Relaxed structures from a DFT study of a Ge vacancy near the interface of SiO2 on Ge(001)

They can include metastable forms and reference structures, such as a clean host or a free molecule. Learned potentials proposed many of the starting structures, and made any amorphous part.

A periodic cell (Ge191H8O142Si60, charge +1, net moment 1 μB), relaxed in HSE06:
401
Lattice="11.3532 11.3532 0 -11.3532 11.3532 0 -0.0758 -0.4005 28.642" pbc="T T T"
O -0.023 5.712 0.384
O -5.734 11.229 0.385
O 5.647 11.221 0.392
O -0.054 17.113 0.418
Ge -1.509 10.124 0.621
Ge 9.842 10.133 0.638
Ge -4.429 6.88 0.802
Ge -4.423 18.231 0.801
Ge -1.075 4.391 0.894
Ge -1.077 15.757 0.898
Ge 3.651 3.699 1.049
Ge -4.67 12.472 1.047
Ge 6.697 12.478 1.05
Ge 1.142 6.801 1.139
Ge -6.855 10.052 1.055
Ge 4.511 10.054 1.054
Ge -9.357 13.213 1.101
Ge 2.004 13.21 1.096
Ge 3.662 15.054 1.053
Ge 1.139 18.175 1.168
Ge -2.922 5.482 2.159
Ge -0.184 8.587 2.15
Ge -2.926 16.837 2.169
Ge -0.183 19.974 2.191
Ge 0.057 2.75 2.311
Ge -5.715 8.336 2.324
Ge 5.651 8.34 2.325
Ge -2.914 11.27 2.259
Ge 8.45 11.284 2.282
Ge 0.056 14.097 2.296
Ge 2.717 5.475 2.429
Ge -8.514 11.305 2.378
Ge 2.849 11.297 2.37
Ge -5.899 14.09 2.379
Ge 5.471 14.091 2.384
Ge 2.713 16.825 2.43
Ge -1.551 7.043 3.575
Ge 1.323 9.844 3.645
Ge -1.464 12.683 3.645
Ge -1.543 18.397 3.585
Ge 4.188 6.949 3.718
Ge -4.266 9.78 3.708
Ge 7.098 9.783 3.718
Ge 9.896 12.704 3.676
Ge -4.333 15.476 3.662
Ge 7.033 15.489 3.674
Ge 4.17 18.309 3.716
Ge 1.318 21.254 3.699
Ge 1.317 4.139 3.889
Ge -7.15 12.636 3.889
Ge 4.216 12.631 3.88
Ge 1.318 15.477 3.88
Ge -0.146 5.648 5.113
Ge -2.891 8.37 5.137
Ge 2.744 8.399 5.085
Ge -0.066 11.252 5.097
Ge -2.899 14.076 5.088
Ge 8.468 14.084 5.126
Ge -5.716 16.911 5.124
Ge 5.611 16.899 5.115
Ge -0.142 16.985 5.108
Ge -2.87 19.738 5.146
Ge 2.724 19.766 5.09
Ge -0.061 -0.012 5.19
Ge -5.694 11.189 5.173
Ge 5.667 11.186 5.175
Ge 2.764 14.05 5.24
Ge 2.768 2.724 5.26
Ge -4.356 6.982 6.527
Ge 1.335 6.981 6.55
Ge 7.044 6.972 6.544
Ge -7.196 9.802 6.53
Ge -1.465 9.803 6.523
Ge 4.173 9.787 6.533
Ge 9.896 9.832 6.549
Ge -4.279 12.637 6.544
Ge -1.519 15.526 6.522
Ge 1.32 18.351 6.54
Ge -1.511 4.218 6.565
Ge 4.211 4.16 6.59
Ge 1.326 12.628 6.582
Ge 7.062 12.653 6.559
Ge 4.208 15.491 6.575
Ge 1.323 1.434 6.724
Ge -5.787 8.375 7.942
Ge 5.601 8.37 7.932
Ge -0.089 14.095 7.936
Ge 2.754 16.913 7.95
Ge 2.706 5.502 8.006
Ge -2.971 5.572 7.969
Ge -0.073 8.389 7.978
Ge -8.618 11.217 7.973
Ge -2.88 11.213 7.956
Ge 2.752 11.197 7.968
Ge 8.474 11.241 7.964
Ge -5.702 14.073 7.961
Ge 5.616 14.054 7.983
Ge -2.914 16.909 7.981
Ge -0.069 19.761 7.993
Ge -0.046 3.004 8.188
Ge -4.333 9.774 9.329
Ge -7.13 12.607 9.332
Ge -1.474 12.655 9.348
Ge -1.476 1.368 9.37
Ge -1.481 6.915 9.371
Ge 4.178 6.946 9.354
Ge 1.344 9.796 9.405
Ge 7.012 9.804 9.36
Ge 4.177 12.616 9.376
Ge -4.303 15.476 9.406
Ge 1.347 15.477 9.372
Ge 7.023 15.472 9.408
Ge -1.496 18.325 9.406
Ge 4.178 18.31 9.375
Ge 1.34 21.172 9.423
Ge -0.008 5.252 10.532
Ge 5.612 5.551 10.785
Ge -2.933 8.363 10.794
Ge 2.778 8.352 10.774
Ge 8.408 8.399 10.802
Ge -5.727 11.169 10.825
Ge 5.571 11.172 10.795
Ge -0.077 11.259 10.789
Ge 11.243 11.269 10.788
Ge -2.878 14.036 10.79
Ge 2.756 14.032 10.795
Ge 8.404 14.005 10.821
Ge -0.059 16.893 10.803
Ge 5.581 16.88 10.803
Ge 2.776 19.732 10.787
Ge -8.44 13.883 10.948
Ge 1.359 6.816 12.024
Ge -1.456 4.039 12.157
Ge 4.236 4.12 12.224
Ge -4.368 6.962 12.22
Ge 6.993 6.978 12.236
Ge -7.178 9.773 12.238
Ge -1.541 9.848 12.155
Ge 4.159 9.763 12.24
Ge 9.794 9.877 12.191
Ge -4.284 12.592 12.187
Ge 6.993 12.57 12.208
Ge -1.454 15.428 12.211
Ge 4.186 15.431 12.21
Ge 1.371 18.328 12.193
Ge 1.297 1.261 12.285
Ge 1.341 12.633 12.254
Ge -0.077 8.37 13.394
Ge -2.904 5.485 13.521
Ge -0.076 19.832 13.495
Ge 2.762 5.505 13.574
Ge -5.693 13.95 13.621
Ge 5.604 13.971 13.618
Ge -2.914 16.85 13.552
Ge 2.781 16.87 13.591
Ge -0.105 2.679 13.725
Ge -5.794 8.361 13.701
Ge 5.555 8.369 13.701
Ge -8.599 11.16 13.691
Ge -2.938 11.2 13.707
Ge 2.723 11.162 13.668
Ge 8.372 11.216 13.715
Ge -0.069 14.029 13.712
Ge -1.437 6.942 14.786
Ge -1.444 18.325 14.807
Ge -4.28 4.045 14.962
Ge 1.303 9.673 15.023
Ge -7.184 12.604 15.05
Ge -4.275 15.411 14.995
Ge 1.312 4.192 15.064
Ge 4.113 6.929 15.081
Ge -4.391 9.77 15.129
Ge 4.143 12.59 15.055
Ge 1.319 15.558 15.071
Ge 4.12 18.286 15.098
Ge 1.311 21.092 15.11
Ge 6.95 9.771 15.159
Ge -1.498 12.601 15.151
Ge 9.815 12.606 15.17
Ge 0.36 6.156 16.212
Ge -2.676 8.421 16.238
Ge 0.358 17.521 16.213
Ge 3.023 2.99 16.309
Ge 5.467 5.289 16.326
Ge 2.219 7.832 16.331
Ge 3.019 14.337 16.312
Ge 5.481 16.638 16.315
Ge 2.226 19.195 16.349
Ge -2.671 19.794 16.268
Ge -2.584 3.062 16.423
Ge -2.558 14.391 16.418
Ge -0.355 10.847 16.476
Ge 10.989 10.896 16.516
Ge -5.813 11.231 16.54
H -1.49 4.126 16.558
Ge 5.519 11.237 16.553
H -1.473 15.467 16.551
O -1.481 9.55 16.826
O 4.247 15.494 16.833
O -1.444 20.903 16.838
O 4.223 4.161 16.864
O -4.744 12.369 17.357
O 6.615 12.353 17.368
O -3.108 7.583 17.713
O -3.099 18.958 17.746
O 2.423 2.333 17.843
O -4.934 5.655 17.779
O -0.49 6.032 17.769
H 2.514 8.207 17.782
O -6.741 10.419 17.826
O -4.939 17.038 17.777
O -0.494 17.396 17.769
H 2.526 19.539 17.806
O 4.597 10.436 17.854
O 2.432 13.697 17.858
O -3.022 2.741 18.11
O -5.653 8.072 18.121
O 5.709 8.104 18.131
O -2.982 14.06 18.106
O -0.063 -0.022 18.209
O -0.032 11.277 18.169
Si -4.433 7.045 18.442
Si 6.919 7.068 18.455
Si -4.311 13.295 18.615
Si 7.023 13.295 18.621
O 1.264 4.502 18.754
O 1.196 15.811 18.786
Si -6.167 9.37 18.929
Si 5.179 9.388 18.951
O -5.456 14.342 19.008
O 5.843 14.304 19.015
Si 2.226 3.274 19.14
Si 0.154 5.586 19.181
Si 2.23 14.639 19.154
Si 0.125 16.94 19.188
O -2.374 10.596 19.336
O 8.967 10.583 19.356
Si -0.771 10.737 19.514
Si 10.568 10.737 19.539
O 3.584 3.947 19.647
O 3.573 15.39 19.601
O -4.907 9.98 19.701
O 6.423 10.005 19.745
O 0.825 6.881 19.882
O -0.271 9.26 19.919
O 0.825 18.224 19.885
O -0.263 20.608 19.895
O -4.08 6.987 20.037
O -7.271 8.892 19.982
O 4.075 8.881 19.993
O -4.065 12.44 19.951
O 7.302 12.456 19.962
O -0.944 4.91 20.131
Si 5.044 15.101 20.144
O -1.005 16.312 20.132
O -4.091 18.353 20.052
Si -3.698 10.894 20.197
Si 7.651 10.907 20.22
Si -6.274 15.097 20.152
O 1.646 2.41 20.373
O 1.736 13.752 20.407
O 5.635 16.535 20.5
O -5.752 16.565 20.486
O -0.465 11.774 20.713
O -0.479 0.383 20.769
Si 0.52 8.188 20.787
Si 0.522 19.541 20.776
O -1.775 2.631 21.228
Si -4.442 5.868 21.162
O -1.793 13.998 21.199
Si -4.472 17.233 21.169
Si -1.752 4.242 21.348
O -3.253 4.798 21.302
O 1.881 8.886 21.316
Si -1.79 15.608 21.342
O -3.3 16.142 21.312
O 1.884 20.239 21.301
Si -7.932 8.408 21.367
Si 3.418 8.408 21.381
O 3.389 6.787 21.519
O 3.393 18.14 21.501
O -6.252 14.322 21.57
O 4.995 14.31 21.552
O -3.488 10.629 21.766
O 7.882 10.646 21.787
Si -0.884 1.451 21.901
Si 1.645 2.905 21.919
O 1.711 4.55 21.856
Si -0.896 12.816 21.861
Si 1.646 14.265 21.943
O 1.709 15.91 21.858
O -0.259 7.673 22.115
O -0.264 19.043 22.107
Si 2.692 5.695 22.502
Si 2.69 17.061 22.495
O 0.386 2.171 22.584
O -4.838 6.396 22.65
O -7.15 9.101 22.601
O 4.2 9.108 22.611
O 0.361 13.539 22.56
O -1.022 4.61 22.748
O 6.489 6.404 22.659
O -1.052 15.966 22.741
O -8.455 13.787 22.802
O 2.855 13.816 22.9
Si -7.084 14.628 22.926
Si 4.24 14.643 22.946
O -1.667 12.012 23.033
Si -3.152 11.408 23.142
O 9.694 12.023 23.086
O 3.894 4.837 23.177
Si 8.206 11.419 23.167
O 3.891 16.212 23.183
O -4.154 12.648 23.385
O 7.2 12.659 23.39
O 1.782 6.57 23.513
O 1.781 17.946 23.499
Si 0.388 7.407 23.582
O -6.478 11.512 23.57
O 4.87 11.53 23.565
Si 0.382 18.773 23.573
Si -6.986 10.023 23.919
Si 4.361 10.042 23.922
O -6.213 14.086 24.148
O 5.156 14.11 24.138
Si -1.422 5.162 24.206
O -3.006 5.362 24.156
Si -4.276 6.328 24.177
O 0.647 8.848 24.248
Si -5.526 12.634 24.228
Si 5.825 12.649 24.225
Si -1.436 16.526 24.199
O -3.019 16.735 24.158
Si -4.294 17.693 24.184
O 0.637 20.211 24.247
O -3.357 10.365 24.352
O 7.987 10.376 24.374
O -0.654 6.557 24.466
O -0.657 17.915 24.452
O -3.806 7.813 24.557
O 7.523 7.826 24.566
O -8.428 10.192 24.608
O 2.917 10.214 24.607
O -5.841 9.405 24.894
O 5.5 9.428 24.907
Si -4.243 9.253 25.116
Si 7.096 9.266 25.132
Si -9.709 9.521 25.305
Si 1.647 9.523 25.304
O -1.117 4.154 25.435
O -5.21 5.738 25.384
O -1.127 15.517 25.426
O -5.223 17.095 25.392
O -5.23 12.374 25.803
O 6.11 12.385 25.801
O -3.04 13.815 26.09
O 8.306 13.817 26.079
O -10.536 10.604 26.19
O 0.81 10.594 26.192
O 2.231 8.349 26.252
O 2.21 19.697 26.258
Si -2.145 3.706 26.602
H -1.738 7.864 26.648
Si -2.145 15.067 26.601
H -1.724 19.265 26.649
O -3.831 9.306 26.689
O 7.509 9.311 26.706
Si -4.81 4.995 26.787
Si -4.467 13.428 26.766
Si 6.884 13.429 26.765
O -5.338 14.809 26.847
Si -4.817 16.346 26.79
O -3.182 4.932 26.946
O 6.018 14.813 26.855
O -3.189 16.285 26.945
Si -2.707 8.513 27.555
Si 8.644 8.523 27.564
Si 2.449 8.371 27.842
Si -10.541 10.885 27.787
Si 0.821 10.878 27.788
Si 2.432 19.729 27.847
O -1.416 3.252 27.961
O -1.399 14.631 27.956
O -5.408 5.775 28.084
O 5.941 5.763 28.094
O -9.688 12.225 28.075
O 1.678 12.217 28.071
O -7.418 8.809 28.222
O 3.95 8.804 28.223
O -4.159 12.842 28.223
O 7.201 12.837 28.216
H 3.933 3.655 28.256
H 3.947 15.013 28.261
O 2.056 6.934 28.421
O 2.041 18.296 28.438
O -9.89 9.542 28.473
O 1.476 9.534 28.47
O -0.597 11.041 28.542
O 10.743 11.044 28.532
O -3.333 7.495 28.622
O -3.321 18.821 28.6

A periodic cell (Ge191H8O142Si60), relaxed in HSE06:
401
Lattice="11.3532 11.3532 0 -11.3532 11.3532 0 -0.0758 -0.4005 28.642" pbc="T T T"
O -3.298 19.267 0.009
O -0.024 5.697 0.397
O -5.737 11.223 0.391
O 5.636 11.197 0.411
O -0.072 17.119 0.432
Ge -1.506 10.106 0.645
Ge 9.846 10.12 0.646
Ge -4.425 6.867 0.811
Ge -4.448 18.219 0.821
Ge -1.075 4.374 0.908
Ge -1.083 15.752 0.906
Ge 3.646 3.689 1.071
Ge -6.856 10.045 1.068
Ge 4.501 10.03 1.079
Ge -4.676 12.467 1.058
Ge 6.689 12.458 1.06
Ge -9.36 13.202 1.12
Ge 1.995 13.175 1.125
Ge 3.649 15.022 1.063
Ge 1.14 6.782 1.159
Ge 1.134 18.168 1.183
Ge -2.92 5.467 2.175
Ge -0.184 8.563 2.179
Ge -2.935 16.827 2.178
Ge -0.181 19.972 2.208
Ge 0.052 2.735 2.331
Ge -5.716 8.325 2.329
Ge -2.919 11.261 2.267
Ge 8.445 11.266 2.288
Ge 0.049 14.085 2.302
Ge 5.629 8.315 2.359
Ge -8.514 11.297 2.396
Ge 2.835 11.255 2.408
Ge -5.906 14.077 2.4
Ge 5.459 14.069 2.39
Ge 2.706 16.807 2.432
Ge 2.708 5.457 2.456
Ge -1.542 7.018 3.609
Ge -1.548 18.39 3.592
Ge -4.267 9.768 3.716
Ge 1.324 9.781 3.704
Ge 7.089 9.765 3.728
Ge -1.459 12.665 3.651
Ge 9.88 12.692 3.69
Ge -4.332 15.46 3.678
Ge 7.012 15.477 3.674
Ge 4.155 18.304 3.716
Ge 1.304 21.265 3.724
Ge 4.178 6.918 3.759
Ge 1.312 4.119 3.915
Ge -7.157 12.628 3.915
Ge 4.206 12.611 3.893
Ge 1.311 15.466 3.887
Ge -2.897 8.355 5.147
Ge -0.067 11.227 5.112
Ge -2.884 14.061 5.092
Ge 8.43 14.069 5.123
Ge 5.592 16.895 5.113
Ge -0.142 16.981 5.114
Ge 2.719 19.77 5.096
Ge -0.063 0.01 5.224
Ge -0.152 5.608 5.161
Ge 2.724 8.301 5.182
Ge -5.689 11.178 5.182
Ge 5.647 11.158 5.187
Ge 2.756 14.037 5.247
Ge -5.709 16.892 5.152
Ge -2.868 19.732 5.156
Ge 2.763 2.715 5.295
Ge -4.39 6.986 6.527
Ge -7.216 9.82 6.541
Ge -1.449 9.764 6.538
Ge -4.242 12.608 6.541
Ge -1.515 15.52 6.528
Ge 1.314 18.356 6.543
Ge -1.567 4.189 6.569
Ge 4.161 9.753 6.557
Ge 9.889 9.835 6.559
Ge 1.322 12.612 6.591
Ge 7.035 12.633 6.562
Ge -7.101 15.468 6.62
Ge 4.194 15.486 6.577
Ge -4.299 18.314 6.557
Ge 1.344 6.825 6.698
Ge 1.29 1.479 6.785
Ge 5.601 8.345 7.947
Ge -5.806 8.39 7.943
Ge -0.089 14.086 7.941
Ge -3.011 5.578 7.958
Ge -0.075 8.342 8.01
Ge -2.861 11.183 7.963
Ge 2.742 11.178 7.98
Ge 8.451 11.234 7.969
Ge -8.605 11.264 7.992
Ge -5.659 14.019 7.963
Ge 5.598 14.047 7.985
Ge -2.904 16.901 7.995
Ge 2.747 16.915 7.952
Ge -0.064 19.775 8
Ge -0.12 3.07 8.249
Ge 2.789 5.296 8.21
Ge -4.354 9.787 9.336
Ge -1.514 1.363 9.364
Ge -1.541 6.917 9.385
Ge 4.218 6.913 9.397
Ge 1.34 9.772 9.417
Ge 7.002 9.792 9.366
Ge -1.471 12.644 9.354
Ge 4.164 12.607 9.379
Ge -7.134 12.655 9.374
Ge -4.299 15.471 9.411
Ge 1.343 15.478 9.374
Ge 6.999 15.473 9.407
Ge -1.488 18.333 9.406
Ge 4.163 18.322 9.376
Ge 1.339 21.205 9.416
Ge 2.796 2.947 10.539
Ge -0.096 5.215 10.472
Ge -0.087 -0.021 10.782
Ge 5.658 5.552 10.838
Ge 2.774 8.319 10.777
Ge -8.583 8.407 10.782
Ge -2.969 8.374 10.791
Ge 8.433 8.421 10.805
Ge -5.737 11.201 10.805
Ge -0.079 11.246 10.794
Ge 5.555 11.16 10.798
Ge -2.871 14.032 10.794
Ge 2.749 14.029 10.796
Ge 8.371 14.001 10.822
Ge -0.055 16.9 10.806
Ge 5.563 16.887 10.801
Ge 1.338 6.755 11.98
Ge 1.376 1.455 12.099
Ge -1.499 4.049 12.155
Ge -4.396 6.977 12.222
Ge 7.034 6.998 12.249
Ge 4.146 9.746 12.24
Ge -7.185 9.813 12.224
Ge -1.551 9.836 12.152
Ge 9.816 9.919 12.173
Ge -4.279 12.588 12.188
Ge 6.968 12.569 12.207
Ge -7.114 15.427 12.175
Ge -1.45 15.431 12.211
Ge 4.173 15.437 12.209
Ge 1.372 18.349 12.185
Ge 1.337 12.629 12.255
Ge -0.081 8.338 13.359
Ge -2.934 5.498 13.518
Ge 2.784 5.483 13.529
Ge -0.077 19.858 13.48
Ge -8.625 11.275 13.586
Ge -5.689 13.97 13.598
Ge 5.587 13.974 13.617
Ge -2.896 16.856 13.563
Ge 2.777 16.888 13.586
Ge -0.083 2.691 13.66
Ge -5.816 8.388 13.69
Ge 5.563 8.371 13.698
Ge -2.934 11.2 13.704
Ge 2.715 11.152 13.665
Ge 8.373 11.23 13.703
Ge -0.064 14.037 13.713
Ge -1.444 6.938 14.779
Ge -1.434 18.347 14.802
Ge -4.296 4.051 14.959
Ge 1.318 4.196 15.029
Ge 1.288 9.651 14.999
Ge -10.028 9.808 15.043
Ge -7.181 12.621 15.019
Ge -4.27 15.41 14.987
Ge -1.516 1.274 15.127
Ge 4.108 6.919 15.051
Ge -4.398 9.776 15.123
Ge -1.492 12.602 15.148
Ge 4.127 12.591 15.051
Ge 1.314 15.583 15.069
Ge 4.119 18.304 15.091
Ge 6.95 9.785 15.15
Ge 0.363 6.148 16.194
Ge -2.685 8.422 16.227
Ge 0.372 17.564 16.206
Ge 3.028 3.002 16.285
Ge 5.468 5.292 16.312
Ge 2.221 7.823 16.308
Ge 3.009 14.348 16.301
Ge 5.469 16.645 16.314
Ge 2.229 19.26 16.309
Ge -2.668 19.813 16.257
Ge -2.576 3.071 16.391
Ge -2.549 14.398 16.409
H -1.499 4.151 16.533
Ge -0.358 10.837 16.464
Ge 10.995 10.914 16.488
Ge -5.827 11.241 16.524
Ge 5.514 11.246 16.545
H -1.457 15.466 16.553
O -1.508 9.565 16.828
O 4.24 15.497 16.837
O -1.435 20.92 16.821
O 4.22 4.173 16.865
O -4.756 12.377 17.349
O 6.612 12.361 17.362
O -3.114 7.577 17.704
O -3.1 18.98 17.74
O 2.426 2.344 17.823
O -4.953 5.661 17.786
O -0.481 6.033 17.761
H 2.515 8.205 17.757
O -6.745 10.432 17.827
O 2.426 13.704 17.85
O -4.94 17.055 17.765
O -0.471 17.426 17.769
H 2.518 19.615 17.767
O 4.594 10.45 17.854
O -2.999 2.735 18.082
O -5.656 8.083 18.116
O 5.705 8.118 18.126
O -2.967 14.049 18.098
O -0.067 -0.01 18.189
O -0.023 11.258 18.162
Si -4.441 7.052 18.436
Si 6.918 7.083 18.442
Si -4.304 13.297 18.601
Si 7.045 13.3 18.606
O 1.293 4.526 18.747
O 1.224 15.836 18.781
Si -6.169 9.381 18.923
Si 5.176 9.4 18.946
O 5.878 14.317 19.018
O -5.434 14.36 18.999
Si 2.235 3.279 19.122
Si 2.239 14.646 19.144
Si 0.168 5.595 19.17
Si 0.144 16.956 19.182
O -2.374 10.6 19.335
O 8.974 10.562 19.35
Si -0.77 10.738 19.508
Si 10.574 10.741 19.519
O 3.589 15.372 19.606
O 3.595 3.925 19.659
O -4.908 9.985 19.699
O 6.42 10.017 19.741
O 0.827 6.893 19.878
O -0.279 9.265 19.94
O -4.067 12.445 19.942
O 7.332 12.459 19.945
O 0.84 18.232 19.898
O -0.236 20.62 19.882
O -4.089 6.997 20.034
O -7.267 8.899 19.984
O 4.076 8.893 19.994
O -4.095 18.368 20.042
O -0.92 4.911 20.128
Si -6.256 15.099 20.148
Si 5.063 15.097 20.146
O -0.984 16.313 20.122
Si -3.7 10.9 20.192
Si 7.659 10.907 20.209
O 1.632 2.418 20.348
O 1.725 13.761 20.393
O 5.64 16.533 20.516
O -5.748 16.572 20.483
O -0.465 11.787 20.7
O -0.484 0.389 20.752
Si 0.522 8.19 20.794
Si 0.534 19.554 20.777
O -1.772 2.641 21.221
Si -4.435 5.878 21.163
O -1.795 14.009 21.194
Si -4.468 17.246 21.158
Si -1.738 4.251 21.342
O -3.235 4.818 21.294
O 1.883 8.888 21.323
Si -1.78 15.619 21.33
O -3.287 16.164 21.297
O 1.895 20.247 21.314
Si -7.921 8.412 21.369
Si 3.421 8.41 21.379
O 3.391 6.787 21.511
O 3.402 18.143 21.501
O -6.216 14.325 21.568
O 5.015 14.302 21.554
O 1.714 4.55 21.848
O -3.494 10.638 21.763
O 7.883 10.65 21.778
Si -0.897 12.825 21.85
Si -0.882 1.456 21.887
Si 1.649 2.905 21.895
Si 1.646 14.269 21.93
O 1.713 15.914 21.85
O -0.25 7.664 22.123
O -0.261 19.063 22.107
Si 2.699 5.691 22.493
Si 2.695 17.062 22.489
O 0.395 2.168 22.569
O -7.137 9.097 22.606
O 4.204 9.101 22.614
O 0.361 13.546 22.552
O -1.014 4.607 22.749
O -4.824 6.401 22.655
O 6.495 6.412 22.652
O -1.046 15.973 22.733
O -8.441 13.781 22.761
O 2.858 13.814 22.879
Si -7.072 14.623 22.91
Si 4.245 14.637 22.938
O -1.666 12.019 23.022
Si -3.15 11.411 23.138
O 9.694 12.032 23.073
O 3.902 4.83 23.162
Si 8.209 11.422 23.158
O 3.894 16.207 23.175
O -4.152 12.649 23.394
O 7.197 12.657 23.388
O 1.794 6.561 23.514
O 1.782 17.945 23.491
Si 0.399 7.394 23.588
O -6.472 11.505 23.579
O 4.867 11.522 23.567
Si 0.386 18.777 23.569
Si -6.973 10.014 23.928
Si 4.369 10.031 23.927
O -6.222 14.08 24.146
O 5.148 14.102 24.139
O -3.018 16.731 24.149
Si -1.414 5.15 24.21
O -2.998 5.354 24.158
Si -4.264 6.325 24.183
Si -5.525 12.632 24.235
Si 5.823 12.643 24.225
Si -1.434 16.527 24.192
Si -4.289 17.696 24.177
O 0.658 8.833 24.258
O -3.345 10.362 24.345
O 0.647 20.209 24.254
O 8 10.376 24.365
O -0.656 17.918 24.445
O -0.64 6.541 24.473
O -3.787 7.807 24.568
O 7.54 7.825 24.559
O -8.412 10.176 24.623
O 2.929 10.194 24.622
O -5.822 9.397 24.897
O 5.516 9.422 24.903
Si -4.223 9.251 25.119
Si 7.113 9.265 25.128
Si -9.7 9.512 25.317
Si 1.658 9.503 25.319
O -1.116 4.136 25.436
O -5.2 5.735 25.389
O -1.129 15.519 25.421
O -5.219 17.102 25.386
O -5.23 12.378 25.81
O 6.11 12.376 25.8
O -3.041 13.818 26.099
O 8.31 13.799 26.091
O -10.524 10.599 26.198
O 0.821 10.575 26.205
O 2.237 8.327 26.265
O 2.209 19.683 26.27
Si -2.141 3.69 26.61
Si -2.145 15.073 26.602
H -1.723 7.862 26.66
O -3.807 9.313 26.69
O 7.527 9.312 26.699
H -1.757 19.198 26.684
Si -4.805 4.985 26.792
Si -4.469 13.433 26.774
Si 6.883 13.416 26.77
O -5.338 14.816 26.842
O 6.021 14.803 26.85
Si -4.817 16.354 26.787
O -3.177 4.918 26.948
O -3.188 16.295 26.942
Si -2.696 8.506 27.566
Si 8.634 8.512 27.584
Si -10.539 10.878 27.797
Si 0.823 10.852 27.804
Si 2.447 8.345 27.858
Si 2.43 19.719 27.86
O -1.411 3.241 27.968
O -1.396 14.639 27.954
O -5.403 5.755 28.093
O 5.938 5.769 28.088
O -9.686 12.216 28.09
O 1.685 12.185 28.094
O -7.421 8.803 28.232
O 3.945 8.782 28.243
O 7.184 12.818 28.221
O -4.173 12.851 28.234
H 3.927 3.652 28.278
H 3.923 14.969 28.264
O 2.053 6.907 28.434
O 2.038 18.286 28.45
O -9.894 9.532 28.481
O 1.466 9.502 28.482
O -0.598 11.019 28.55
O 10.74 11.034 28.532
O -3.342 7.478 28.608
